DFT-r2SCAN run on Co2AgCu3 [P4/mmm] finished: volume = 12 Å³/atom
MACE-MPA-0 (machine-learned potential) run on Hf2ZrNi4Si4 [Immm] finished: volume = 14 Å³/atom
DFT-HSE06 run on MgZnSSe [R3m] finished: volume = 23 Å³/atom
DFT-r2SCAN run on Ag9Al5Cd [R3] finished: volume = 18 Å³/atom